Computed values

initial complex of TiH3Cl with SiH4 on the gas-phase ligand-exchange pathway to TiH4 + SiH3Cl, multiplicity: singlet by PW6B95-D3(BJ)//ωB97X-D3(BJ) (remark: not checked against measurements) → enthalpy relative to the separated reactants at 298 K -38.6 kJ/mol
hydroxylated wurtzite ZnO(0001) (5.6 bridging OH/nm²), surface Zn atom (bonded to 3 O; 1.5 Å below the adsorbate-free surface's top heavy atom) beside intact adsorbed Si2H6, adsorption density 0.92 nm⁻² by r2SCAN ΔSCF on r2SCAN+rVV10 geometries (remark: its lab check passed, but had no case like this; the slab has an unscreened polarization field; at best metastable, as a reacted form is lower; a bond of the surface opens) → final-state relaxation term in BE(Zn 2p3/2) − BE(substrate Zn 2p3/2) -0.12 eV
clean AlN(0001)-2×2 with Al adatoms, reaction AlCl3(g) → AlCl2* + Cl* (dissociative adsorption; AlCl2 goes to the Al adatom and Cl to the Al rest atom) at an adatom and the nearest rest atom (bare Al and bare Al), 1.00 nm² cell by transition-state theory on r2SCAN+rVV10 (remark: this method missed its lab check on barriers; a barrierless path may exist; a lower path may exist; one fragment hasn't reached its own site; the saddle may be that of another motion) → common logarithm of the rate constant in s⁻¹ for the adsorbed reactant to cross the barrier at 1100 °C 10.6, common logarithm of the rate constant in s⁻¹ for the adsorbed reactant to cross the barrier at 1350 °C 11.0, common logarithm of the rate constant in s⁻¹ for the adsorbed reactant to cross the barrier at 1600 °C 11.3
single Si adatom on clean TaC(100) by rev-vdW-DF2 (remark: the same calculation in r2SCAN+rVV10 missed its lab check on barriers) → lowest hopping diffusion barrier 0.616 eV
C GB diffusion, Σ13 (510)[001] symmetric tilt boundary in bcc Mo by RPBE (remark: the same calculation in r2SCAN missed its lab check) → segregation energy, E_seg, with respect to the most stable bulk site in Mo (negative for attraction) -2.36 eV
one Sr atom on a free-standing graphene membrane with a F-terminated nanopore made by removing one six-membered ring, with 6 rim atoms bearing one F each by r2SCAN+rVV10 (remark: this method missed its lab check) → energy at the penetration transition state, referenced to the free atom -1.46 eV, ETS for penetration vs. bulk Sr 0.51 eV, ΔETS for passing through the sheet (ref. adatom on pristine sheet) -0.21 eV
low-cristobalite SiO2(101) (single-silanol coverage: 4.9 nm⁻²), loss peak (mostly the O-H stretch of weakly hydrogen-bonded OH bonded to Si; the higher in wavenumber of 2 such) in the infrared difference spectrum (after less before, reacting groups only, field normal to the surface, 20 cm-1 line width) of the step O-H* + SiMe3(NEt2) → O-SiMe2(NEt2)* + CH4, supercell cross-section 1.6 nm² by r2SCAN+rVV10 (remark: such values missed their lab check in r2SCAN+rVV10; the product may have lower forms) → harmonic vibrational frequency 3773 1/cm
gaseous PtCl2(PMe3)⁺, doublet, cation of: dichloro(trimethylphosphine)platinum by ωB97X-D3(BJ) → min. Pt-Cl distance (centre to ligand) 2.185 Å, maximum Pt–Cl distance (central atom to ligand) 2.196 Å, distance between Pt and P 2.220 Å, Cl–Pt–Cl angle 171 degrees, Cl-Pt-P bond angle (min.) 91 degrees, max. bond angle Cl-Pt-P 98 degrees
amorphous phase of As2Se3, reaction As-Se + H2 → As-H + H-Se of one molecule with one As-Se bond, once the molecule has reacted with one 2.67 Å bond between the attacked As (bonded to 3 Se) and the leaving Se (bonded to 2 As, bond angle 108°), selected for its low transition state by r2SCAN+rVV10 (remark: a learned potential made the glass) → net atomic charge on the attacked As (Bader) 0.62 e, Bader charge on the leaving Se atom -0.16 e, net atomic charge of the molecule's attacking H from Bader analysis -0.25 e, atoms-in-molecules (AIM) net charge of the transferred hydrogen -0.03 e
the gas-phase protolysis IrCl3 + CH3CH(CH3)OH → Ir(CH3CH(CH3)O)Cl2 + HCl by collision-limit rate theory on PW6B95-D3(BJ)//ωB97X-D3(BJ) (remark: the same calculation in ωB97M-V missed its lab check on rates; no saddle was found, and the real rate may be far lower; needs a change of spin, so may be far slower; the pair may be trapped as a complex; strong spin-orbit coupling is left out) → singlet-channel upper bound on log₁₀[k∞(100 °C)/(cm³ molecule⁻¹ s⁻¹)] -13.9, singlet-channel upper bound on log₁₀[k∞(200 °C)/(cm³ molecule⁻¹ s⁻¹)] -13.5, singlet-channel upper bound on log₁₀[k∞(300 °C)/(cm³ molecule⁻¹ s⁻¹)] -13.3, singlet-channel upper bound on log₁₀[k∞(400 °C)/(cm³ molecule⁻¹ s⁻¹)] -13.1
carbon (C) [Fd-3m, cubic], carbon interstitial adjacent to sulfur at a substitutional site, charge +1, spin 1/2, about C1 symmetry, nucleus: C with 4 C at 1.47 to 1.60 Å, 2.16 Å from the atom with the most spin by HSE06 → A_iso(¹³C) 67.8 MHz, b(¹³C) (where A∥ = a + 2b) 5.77 MHz, net unpaired spin inside the atomic Voronoi polyhedron 0.044 electrons, local s-channel spin population (PAW-sphere projection) 0.009 electrons, p-orbital spin population in the atom's PAW sphere 0.025 electrons
V_Ga near the interface of SiO2 with the (1-100) face of GaN, in GaN, 4.3 Å from interface 2, bonded to 4 N atoms by HSE06 (remark: one site in one model; the defect moves or rebonds away from this site; not converged with the cell's size; this method missed its lab check) → effective correlation energy U_eff at charge state +3 1.18 eV, effective correlation energy U_eff at charge state +2 -0.25 eV, effective correlation energy U_eff at charge state +1 0.01 eV
clean α-Al2O3(0001) surface, surface Al atom (bonded to 3 O, and to N of the adsorbate; 0.4 Å above the adsorbate-free surface's top heavy atom; one of 3 alike) beside intact adsorbed Al(NMe2)3, adsorption density 0.73 nm⁻² by r2SCAN ΔSCF on r2SCAN+rVV10 geometries (remark: its lab check passed, but had no case like this; partly dissociated, with a bond stretched by over 18%; its calibration, in a metal, may not carry over) → EB(Al 2p3/2) (adsorbate-free surface E_vac = 0, calibrated to one experimental line) 78.36 eV
amorphous Ga-Zn oxide (Ga:Zn = 5:1), Ga atom (bonded to 4 O at 1.81 to 1.87 Å) (the 2nd highest in coupling of 3 such), defect-free, quenched sample 5 by r2SCAN with semicore states (remark: such values missed their lab check; a learned potential made the glass; the sign means little, as η is near 1) → gallium-71 quadrupolar coupling C_Q -7.7 MHz
WN [Pm-3m], dissolved Y, rich limits set by the pure elements or spontaneous vacancies, ignoring other compounds by optB86b-vdW on r2SCAN geometries (remark: not checked against measurements) → activation energy for interstitial diffusion at equilibrium under W-rich conditions, referenced to the most stable site 6.37 eV, activation energy for interstitial diffusion at equilibrium under N-rich conditions, referenced to the most stable site 6.46 eV
non-crystalline In–Ga–Zn oxide with [In]:[Ga]:[Zn] = 1:1:2, O atom (bonded to 1 In, 1 Ga and 2 Zn; 2.65 Å from the defect) at an O vacancy with one H 3.1 Å away (charge -1; as H on metal; the missing O was bonded to 1 In, 1 Ga and 2 Zn; the metals nearest to the vacant site are In at 1.7 Å, In at 2.1 Å, Zn at 2.2 Å, Ga at 2.7 Å and Zn at 3.2 Å) by r2SCAN (remark: such values missed their lab check; a learned potential made the glass; metals trap two of the electrons, and in HSE06 such forms are almost never as stable as charge +1; includes a lasting rearrangement of the glass) → C_Q (e²qQ/h) of ¹⁷O 3.23 MHz, asymmetry parameter of the nuclear quadrupole interaction 0.43
bare θ-TaN(0001), ending in Ta, C atom (in C5HF6O2; bonded to 3 F and C; one of 2 alike) of reacted hexafluoroacetylacetone (enol) (split into C5HF6O2 (on Ta) and H (on Ta)), adsorption density 1.12 nm⁻² by r2SCAN ΔSCF on r2SCAN+rVV10 geometries (remark: not checked against measurements; the surface is metastable, as it has a lower form; other products may be lower) → core-level C 1s binding-energy shift (relative to C bonded to 3 F and C in gaseous Hhfac, a mean over 2 such atoms, after adding the adsorbate-free surface's work function) -2.33 eV, initial-state part of the C 1s shift (relative to C bonded to 3 F and C in gaseous Hhfac, a mean over 2 such atoms, after adding the adsorbate-free surface's work function) -0.13 eV, final-state (screening) part of the C 1s shift (relative to C bonded to 3 F and C in gaseous Hhfac, a mean over 2 such atoms, after adding the adsorbate-free surface's work function) -2.20 eV
ZnO in the layered hexagonal phase constrained to stay flat, with S replacing 4.17% of the anions, Zn48O46S2 supercell, cell shape and volume relaxed to zero stress by LDA (remark: not checked against measurements) → a 3.386 Å, lattice constant c 4.497 Å
an In vacancy near the interface of pseudomorphic In0.5Ga0.5As on InP(001), 5.1 Å into the In0.5Ga0.5As from interface 1, at a site bonded to 4 As by HSE06 (remark: one site in one model; the defect moves or rebonds away from this site) → integrated spin density in charge state 0 1 μB, minimum arsenic–arsenic separation across the vacancy in the 0 charge state 2.48 Å, highest Hirshfeld atomic spin density, on Ga, q = 0 0.20 μB
cleavage of the Si–Cl bond in Si(SiH3)3–Cl (a cluster model of halogen-etched silicon) by HF in aqueous solution, 3 additional explicit water molecules, 1 M etchant, associative mechanism by LC-ωPBE-D3(BJ)/SMD//B3LYP-D4 (remark: this method missed its lab check) → ΔG_TS1 referenced to the separate reactants (Si–F bond making and H transfer, T = 25 °C) 28.1 kJ/mol, relative Gibbs energy of the intermediate adduct (25 °C, separated reactants taken as zero) 17.3 kJ/mol, ΔGPC relative to isolated reactants (T = 25 °C) 2.8 kJ/mol
volume diffusion of sulfur in iridium by r2SCAN+rVV10 (remark: the same calculation in r2SCAN missed its lab check) → overall diffusion activation energy (migration plus any defect formation) 2.93 eV
bare anatase TiO2(001) after chlorine-for-oxygen substitution (3.1 O nm⁻² replaced, Cl:O exchange ratio 2:1), removal of one surface atom as TiCl4(g), 1.28 nm^2 surface supercell by rev-vdW-DF2//r2SCAN+rVV10 (remark: not checked against measurements; a rebuilt layer, which a real surface needn't reach; an upper bound; the starting surface has a lower form) → lowest-energy removal cost among the sites examined, any ligands taken off the surface 2.82 eV
non-crystalline In–Ga–Zn oxide with [In]:[Ga]:[Zn] = 2:3:1, O atom (bonded to 1 In and 2 Ga; 3.94 Å from the defect) at an O vacancy with one H 6.0 Å away (charge -1; as H on metal; the missing O was bonded to 1 In and 2 Ga; the metals nearest to the vacant site are In at 2.0 Å, Zn at 2.3 Å, Ga at 2.5 Å, Ga at 3.0 Å and In at 3.1 Å) by LAK on r2SCAN geometries (remark: such values missed their lab check; a learned potential made the glass; it may ionize in a larger cell; metals trap two of the electrons, and in HSE06 such forms are almost never as stable as charge +1) → C_Q (e²qQ/h) of ¹⁷O 5.08 MHz
polar o-phase (Pca21) Hf0.5Zr0.5O2 (101) film with 8 layers of metal ions and vacuum on both sides, P along c, Hf and Zr in alternate planes, biaxial strain +1.5%, 1 OH⁻ on the positive polar surface and 1 H⁺ on the negative polar surface per 38 Å² cell by one-shot HSE06 on r2SCAN+rVV10 orbitals and geometries (remark: not checked against measurements) → surface energy γ (mean of both faces, relative to the equally strained crystal and free H2O at 0 K) 1.17 J/m², excess energy over unstrained bulk monoclinic (P21/c) and gas-phase H2O at 0 K 429.6 meV per cation, E_bulk(parent crystal, same strain) − E_bulk(monoclinic P21/c, unstrained) 83.3 meV per cation
atomic I adsorbed on Al-terminated θ-CuAl2(001) precovered with 6.8 I per nm², cell cross-section 1.46 nm^2 by optB88-vdW//rev-vdW-DF2 (remark: the same calculation in rev-vdW-DF2 missed its lab check on clean surfaces; the surface itself rearranges) → adsorption energy (negative values indicate binding) -1.59 eV, adsorption energy difference from the bare surface (positive if weaker) 1.24 eV
diamond cubic Si [Fd-3m], Se on Si's site next to Sn on Si's site, charge +1, spin 1/2, about C3v symmetry, nucleus: Si with 4 Si at 2.35 to 2.36 Å, 3.87 Å from the atom with the most spin, mean of 3 alike by r2SCAN on HSE06 geometries (remark: probably depends on the cell's size; the isotropic part lacks core polarization) → ²⁹Si Fermi contact term -8.43 MHz, A_dip(²⁹Si) (A∥ = A_iso + 2A_dip) -0.69 MHz
SnSSe-on-GaSe heterobilayer in the AbbA BcA stacking, SnSSe planes Se-Sn-S bottom to top, stacking listed bottom to top, anions in uppercase, layers strained to a common in-plane lattice constant by optB86b-vdW (remark: not checked against measurements) → theoretical energy band gap 0.66 eV
non-crystalline In–Ga–Zn oxide with [In]:[Ga]:[Zn] = 4:1:1, H atom (of a hydroxyl; nearest O at 0.969 and 2.51 Å; its O has Zn at 2.07 Å (which has 5 O), In at 2.25 Å (6 O), In at 2.31 Å (6 O)) at interstitial H (charge -1; as a hydroxyl; nearest metals Zn at 2.4 Å, In at 2.5 Å, Zn at 2.7 Å, In at 2.8 Å and In at 3.0 Å) by HSE06 on r2SCAN geometries (remark: such values missed their lab check, which had only other elements; a learned potential made the glass; it may ionize in a larger cell; metals trap two of the electrons, and in HSE06 such forms are almost never as stable as charge +1) → ²H quadrupole coupling constant C_Q 0.288 MHz, asymmetry parameter of the nuclear quadrupole interaction 0.02
niobium trialuminide (NbAl3) [I4/mmm, tetragonal], vacancy-assisted platinum migration, on the Al sublattice, in a pair with one Al vacancy by r2SCAN (remark: not checked against measurements) → binding energy of the solute–vacancy pair (positive values mean binding) -0.21 eV
bare Al(111), surface Al atom (bonded to 6 Al, and to F of the adsorbate; 0.3 Å above the adsorbate-free surface's top heavy atom) beside reacted MoF6 (split into F4Mo (on Al) and 2 × F (on Al)), coverage 0.91 per nm² by r2SCAN on r2SCAN+rVV10 geometries (remark: other products may be lower) → Al Bader charge (ground state) 0.96 e, Al Bader charge (core-hole state, incl. hole charge) -0.27 e
Zn2SnO4 (P4122) doped with 3.1×10^21 cm^-3 W on Zn sites (12.5% substitution), charge-neutral periodic doping, site bonded to 6 oxygen atoms, cell fixed to the undoped r2SCAN lattice, dopant site symmetry 2, no spin-orbit interaction by r2SCAN (remark: not checked against measurements; the Fermi level is uncertain) → Fermi energy EF above the conduction-band minimum (CBM) 1.848 eV
cleavage of the Sn–O bond of SnF3–OSi(OH)3, a molecular model of tin silicate, by HF together with H3O⁺ in water, explicit solvation by 3 extra waters, 1 molar etchant in preassociated form, bond from metal to entering group formed first by ωB97M-V/SMD//B3LYP-D4 (remark: this method missed its lab check; includes the metal's uptake of water; the metal may hold too few waters; forms with a further bridge, which can be much lower, were left out) → ΔGRC relative to isolated reactants (T = 25 °C) -84.5 kJ/mol, ΔG_TS1 referenced to the separate reactants (Sn–F bond making and H transfer, T = 25 °C) -53.3 kJ/mol, Gibbs free energy of the first intermediate (bond intact, new non-water ligand on the metal) relative to the separated reactants at 25 °C -102.2 kJ/mol, ΔG of the second intermediate vs. separated reactants (bond intact, new ligand other than H2O on the metal, 25 °C) -97.5 kJ/mol, ΔG(TS3, Sn–O cleavage) vs. separated reactants at 25 °C -73.5 kJ/mol, ΔGPC relative to isolated reactants (T = 25 °C) -110.3 kJ/mol